gas-phase protolysis MoOCl4 + (CH3)2NNH2 → MoO(CH3N(CH3)NH)Cl3 + HCl
functional: ωB97X-D3(BJ)
Mo-Cl distance (reacting bond in the first reactant): 2.27 Å
Mo-Cl Mayer bond order (reacting bond in the first reactant): 1.09
Hirshfeld charge on the Mo in the first reactant: 0.82 e
H-N distance (reacting bond in the second reactant): 1.01 Å
H-N Mayer bond order (reacting bond in the second reactant): 0.99

the transition state of the gas-phase reaction MoOCl4 + C6H5OH → MoO(OC6H5)Cl3 + HCl, singlet path; second reactant: a molecular model of a phenolic hydroxyl; surface modeled: an oxidised carbon mask, or a resist
functional: ωB97X-D3(BJ)
Mo-Cl distance (breaking bond): 2.79 Å
Mo-Cl Mayer bond order (breaking bond): 0.49
H-O distance (breaking bond): 1.26 Å
H-O Mayer bond order (breaking bond): 0.35
Mo-O distance (forming bond): 2.05 Å
Mo-O Mayer bond order (forming bond): 0.59

gas-phase formation of MoClF5 and AlCl2F from MoF6 and AlCl3 via ligand exchange
functional: ωB97X-D3(BJ)
Mo-Cl distance (new bond in the first product): 2.24 Å
Mo-Cl Mayer bond order (new bond in the first product): 1.19
Hirshfeld charge on the Mo in the first product: 1.06 e
Al-F distance (new bond in the second product): 1.64 Å
Al-F Mayer bond order (new bond in the second product): 1.15
Hirshfeld charge on the Al in the second product: 0.64 e

MoCl4 + CH3OH → Mo(CH3O)Cl3 + HCl protolysis transition state in the gas phase, along the triplet reaction coordinate
functional: ωB97X-D3(BJ)
Mo-Cl distance (breaking bond): 2.60 Å
Mo-Cl Mayer bond order (breaking bond): 0.51
H-O distance (breaking bond): 1.32 Å
H-O Mayer bond order (breaking bond): 0.29
Mo-O distance (forming bond): 1.93 Å
Mo-O Mayer bond order (forming bond): 0.74

the product complex of the gas-phase ligand exchange MoOCl4 + AlH(CH3)2 → MoH(O)Cl3 + Al(CH3)2Cl, singlet
functional: ωB97X-D3(BJ)
Mo-Cl distance (bond that the reaction breaks): 2.70 Å
Mo-Cl Mayer bond order (bond that the reaction breaks): 0.47
Al-H distance (bond that the reaction breaks): 3.25 Å
Al-H Mayer bond order (bond that the reaction breaks): 0.00
Mo-H distance (bond that the reaction forms): 1.66 Å
Mo-H Mayer bond order (bond that the reaction forms): 0.91

gaseous MoClBr3⁻, quartet, anion of: tribromochloromolybdenum
functional: ωB97X-D3(BJ)
Mo-Cl distance: 2.294 Å
shortest Mo-Br distance (center to ligand): 2.439 Å
longest Mo-Br distance (center to ligand): 2.504 Å
smallest Br-Mo-Br angle: 100 degrees
largest Br-Mo-Br angle: 142 degrees
smallest Br-Mo-Cl angle: 100 degrees

transition state for the gas-phase ligand-exchange reaction MoO2Cl2 + SiH(CH3)3 → MoH(O)2Cl + SiCl(CH3)3, on the singlet potential energy surface
functional: ωB97X-D3(BJ)
Mo-Cl distance (breaking bond): 2.46 Å
Mo-Cl Mayer bond order (breaking bond): 0.64
Si-H distance (breaking bond): 1.74 Å
Si-H Mayer bond order (breaking bond): 0.34
Mo-H distance (forming bond): 1.76 Å
Mo-H Mayer bond order (forming bond): 0.53

gas-phase reaction MoCl5 + Si(OH)(CH3)(OSiH3)2 → Mo(OSi(CH3)(OSiH3)2)Cl4 + HCl, second reactant: a molecular model of a silanol beside a methyl; surface modeled: a low-k organosilicate
functional: ωB97X-D3(BJ)
Mo-Cl distance (reacting bond in the first reactant): 2.28 Å
Mo-Cl Mayer bond order (reacting bond in the first reactant): 1.13
Hirshfeld charge on the Mo in the first reactant: 0.65 e
H-O distance (reacting bond in the second reactant): 0.96 Å
H-O Mayer bond order (reacting bond in the second reactant): 0.93

gaseous MoClBr2, name: dibromochloromolybdenum
functional: ωB97X-D3(BJ)
Mo-Cl distance: 2.233 Å
Mo-Br distance (center to ligand): 2.375 Å
Br-Mo-Br angle: 119 degrees
Br-Mo-Cl angle: 120 degrees

insertion MoOCl3(g) + SiH2(g) → MoO(SiH2Cl)Cl2(g)
functional: ωB97X-D3(BJ)
Mo-Cl distance (broken bond, in the product): 3.68 Å
Mo-Cl Mayer bond order (broken bond, in the product): 0.04
Mo-Si distance (new bond in the product): 2.49 Å
Mo-Si Mayer bond order (new bond in the product): 0.97
Si-Cl distance (new bond in the product): 2.05 Å
Si-Cl Mayer bond order (new bond in the product): 1.14

transition state for the gas-phase silylation reaction MoOCl4 + SiHCl3 → MoO(SiCl3)Cl3 + HCl, on the singlet potential energy surface
functional: ωB97X-V
Mo-Cl distance (breaking bond): 2.68 Å
Mo-Cl Mayer bond order (breaking bond): 0.58
H-Si distance (breaking bond): 1.73 Å
H-Si Mayer bond order (breaking bond): 0.34
Mo-Si distance (forming bond): 2.95 Å
Mo-Si Mayer bond order (forming bond): 0.47

pre-reaction complex of the gas-phase ligand exchange MoOCl3 + SiH(CH3)3 → MoH(O)Cl2 + SiCl(CH3)3, 2S+1 = 2
functional: ωB97X-D3(BJ)
Mo-Cl distance (bond that the reaction breaks): 2.30 Å
Mo-Cl Mayer bond order (bond that the reaction breaks): 0.97
Si-H distance (bond that the reaction breaks): 1.54 Å
Si-H Mayer bond order (bond that the reaction breaks): 0.57
Mo-H distance (bond that the reaction forms): 1.90 Å
Mo-H Mayer bond order (bond that the reaction forms): 0.31

the transition state of the gas-phase insertion MoOCl3 + SiCl2 → MoO(SiCl3)Cl2, doublet path, step 2 of 2
functional: ωB97X-D3(BJ)
Mo-Cl distance (bond that the reaction breaks): 2.80 Å
Mo-Cl Mayer bond order (bond that the reaction breaks): 0.34
Mo-Si distance (bond that the reaction forms): 2.45 Å
Mo-Si Mayer bond order (bond that the reaction forms): 0.94
Si-Cl distance (bond that the reaction forms): 2.10 Å
Si-Cl Mayer bond order (bond that the reaction forms): 0.98

the gas-phase protolysis MoOCl4 + CH3OH → MoO(CH3O)Cl3 + HCl
functional: ωB97X-D3(BJ)
Mo-Cl distance (reacting bond in the first reactant): 2.27 Å
Mo-Cl Mayer bond order (reacting bond in the first reactant): 1.09
Hirshfeld charge on the Mo in the first reactant: 0.82 e
H-O distance (reacting bond in the second reactant): 0.96 Å
H-O Mayer bond order (reacting bond in the second reactant): 0.98

gaseous MoCl3, name: molybdenum trichloride
functional: ωB97X-D3(BJ)
Mo-Cl distance (center to ligand): 2.236 Å
Cl-Mo-Cl angle: 120 degrees

gas-phase protolysis MoO2Cl2 + HN(CH3)2 → MoO2(N(CH3)2)Cl + HCl
functional: ωB97X-D3(BJ)
Mo-Cl distance (reacting bond in the first reactant): 2.24 Å
Mo-Cl Mayer bond order (reacting bond in the first reactant): 1.00
Hirshfeld charge on the Mo in the first reactant: 0.89 e
H-N distance (reacting bond in the second reactant): 1.01 Å
H-N Mayer bond order (reacting bond in the second reactant): 0.98

MoO2Cl2 + H2O2 → MoO2(OOH)Cl + HCl protolysis transition state in the gas phase, on the singlet potential energy surface
functional: ωB97X-D3(BJ)
Mo-Cl distance (breaking bond): 2.69 Å
Mo-Cl Mayer bond order (breaking bond): 0.50
H-O distance (breaking bond): 1.29 Å
H-O Mayer bond order (breaking bond): 0.36
Mo-O distance (forming bond): 2.09 Å
Mo-O Mayer bond order (forming bond): 0.73

gas-phase reaction MoOCl4 + Si(OCH3)(OSiH3)3 → MoO(CH3O)Cl3 + SiCl(OSiH3)3, second reactant: a molecular model of a methoxy group; surface modeled: silica
functional: ωB97X-D3(BJ)
Mo-Cl distance (reacting bond in the first reactant): 2.27 Å
Mo-Cl Mayer bond order (reacting bond in the first reactant): 1.09
Hirshfeld charge on the Mo in the first reactant: 0.82 e
Si-O distance (reacting bond in the second reactant): 1.62 Å
Si-O Mayer bond order (reacting bond in the second reactant): 1.24
Hirshfeld charge on the Si at the reaction site in the second reactant: 0.6 e

reactant complex of the gas-phase protolysis MoO2Cl2 + (CH3)2NNH2 → MoO2(CH3N(CH3)NH)Cl + HCl, S = 0
functional: ωB97X-D3(BJ)
Mo-Cl distance (bond that the reaction breaks): 2.34 Å
Mo-Cl Mayer bond order (bond that the reaction breaks): 0.88
H-N distance (bond that the reaction breaks): 1.02 Å
H-N Mayer bond order (bond that the reaction breaks): 0.97
Mo-N distance (bond that the reaction forms): 2.32 Å
Mo-N Mayer bond order (bond that the reaction forms): 0.48

the transition state of the gas-phase ligand exchange MoCl4 + SiH3N(CH3)2 → Mo(N(CH3)2)Cl3 + SiH3Cl, triplet path
functional: ωB97X-D3(BJ)
Mo-Cl distance (breaking bond): 2.50 Å
Mo-Cl Mayer bond order (breaking bond): 0.56
Si-N distance (breaking bond): 2.03 Å
Si-N Mayer bond order (breaking bond): 0.56
Mo-N distance (forming bond): 2.04 Å
Mo-N Mayer bond order (forming bond): 0.70

reactant complex (RC) for the insertion reaction MoCl4 + SiCl2 → Mo(SiCl3)Cl3 in the gas phase, triplet state
functional: ωB97X-D3(BJ)
Mo-Cl distance (bond that the reaction breaks): 2.33 Å
Mo-Cl Mayer bond order (bond that the reaction breaks): 0.76
Mo-Si distance (bond that the reaction forms): 3.51 Å
Mo-Si Mayer bond order (bond that the reaction forms): 0.03
Si-Cl distance (bond that the reaction forms): 2.45 Å
Si-Cl Mayer bond order (bond that the reaction forms): 0.51

transition state for the gas-phase ligand-exchange reaction MoCl5 + SiH2I2 → MoCl4I + SiH2ClI, reaction path with spin multiplicity 2
functional: ωB97X-D3(BJ)
Mo-Cl distance (breaking bond): 2.53 Å
Mo-Cl Mayer bond order (breaking bond): 0.58
Si-I distance (breaking bond): 2.73 Å
Si-I Mayer bond order (breaking bond): 0.64
Mo-I distance (forming bond): 2.76 Å
Mo-I Mayer bond order (forming bond): 0.78

gaseous MoO2Cl
functional: PBE0-D3(BJ)
Mo-Cl distance (centre to ligand): 2.259 Å
Mo-O distance (centre to ligand): 1.671 Å
intrinsic atomic orbital charge on the central Mo: 1.42 e
Bader charge on the central Mo: 2.16 e

the reactant complex of the gas-phase ligand exchange MoCl4 + SiH2I2 → MoCl3I + SiH2ClI, triplet
functional: ωB97X-D3(BJ)
Mo-Cl distance (bond that the reaction breaks): 2.25 Å
Mo-Cl Mayer bond order (bond that the reaction breaks): 1.03
Si-I distance (bond that the reaction breaks): 2.45 Å
Si-I Mayer bond order (bond that the reaction breaks): 1.01
Mo-I distance (bond that the reaction forms): 2.90 Å
Mo-I Mayer bond order (bond that the reaction forms): 0.47